First-principles data

According to Boltzmann equation in r²SCAN, SrCaGa4O8 [Imm2, no. 44] has a proportion of κ_L due to wave-like phonon tunnelling at room temperature (Boltzmann equation, r2SCAN) of 33.14 %, a r2SCAN anisotropy ratio (max/min) of the lattice thermal conductivity κ_L at room temperature of 1.09, a r2SCAN phonon thermal conductivity κ_ph in the direction of poorest heat conduction at room temperature of 1.54 W/mK, a r2SCAN average phonon linewidth-to-frequency ratio at room temperature of 5.4 % and a r2SCAN BTE lattice thermal conductivity at room temperature, averaged over x, y and z of 1.62 W/mK.